Simulation summary

According to r²SCAN+rVV10, InAgSiSe4 (space group I-4) has an average second-order on-site IFC of Ag atoms of 52 N/m, an average second-order on-site IFC of In atoms of 140 N/m, an average second-order on-site IFC of Si atoms of 240 N/m and an average second-order on-site IFC of Se atoms of 134 N/m.
According to r2SCAN meta-GGA, bismuth selenite (space group P21/c) has an average second-order on-site IFC of Bi atoms of 157 N/m, an average second-order on-site IFC of Se atoms of 533 N/m and an average second-order on-site IFC of O atoms of 206 N/m.
At the r2SCAN meta-GGA level, LiBr·H2O (space group Cmcm) shows an average second-order on-site IFC of Li atoms of 36 N/m, an average second-order on-site IFC of O atoms of 561 N/m, an average second-order on-site IFC of H atoms of 267 N/m and an average second-order on-site IFC of Br atoms of 41 N/m.
According to r²SCAN+rVV10, SnCa5Te6 (space group C2/m) has an average second-order on-site IFC of Ca atoms of 62 N/m, an average second-order on-site IFC of Sn atoms of 49 N/m and an average second-order on-site IFC of Te atoms of 70 N/m.
At the r²SCAN+rVV10 level, InRbTe2 (space group I4/mcm) shows an average second-order on-site IFC of Rb atoms of 29 N/m, an average second-order on-site IFC of In atoms of 110 N/m and an average second-order on-site IFC of Te atoms of 79 N/m.
At the r²SCAN+U level, TiK2F5 (space group Pnma) shows an average second-order on-site IFC of K atoms of 39 N/m, an average second-order on-site IFC of Ti atoms of 377 N/m and an average second-order on-site IFC of F atoms of 99 N/m.
According to r2SCAN meta-GGA, cubic perovskite lithium barium fluoride has an average second-order on-site IFC of Li atoms of 67 N/m, an average second-order on-site IFC of Ba atoms of 106 N/m and an average second-order on-site IFC of F atoms of 72 N/m.
At the r2SCAN meta-GGA level, MoHoO4Cl (space group C2/m) shows an average second-order on-site IFC of Ho atoms of 189 N/m, an average second-order on-site IFC of Mo atoms of 972 N/m, an average second-order on-site IFC of O atoms of 264 N/m and an average second-order on-site IFC of Cl atoms of 71 N/m.
At the r²SCAN+rVV10 level, CaSrTe4 (space group P4/nbm) shows an average second-order on-site IFC of Sr atoms of 62 N/m, an average second-order on-site IFC of Ca atoms of 54 N/m and an average second-order on-site IFC of Te atoms of 80 N/m.
At the r²SCAN+rVV10 level, PaSc3Tl3S8 (space group R-3m) shows an average second-order on-site IFC of Tl atoms of 25 N/m, an average second-order on-site IFC of Sc atoms of 121 N/m, an average second-order on-site IFC of Pa atoms of 218 N/m and an average second-order on-site IFC of S atoms of 96 N/m.
According to r²SCAN+rVV10, CuAu-I-type Ga2SbAs has an average second-order on-site IFC of Ga atoms of 139 N/m, an average second-order on-site IFC of Sb atoms of 173 N/m and an average second-order on-site IFC of As atoms of 159 N/m.
At the r2SCAN meta-GGA level, Al3O3N (space group Pnma) shows an average second-order on-site IFC of Al atoms of 343 N/m, an average second-order on-site IFC of O atoms of 269 N/m and an average second-order on-site IFC of N atoms of 409 N/m.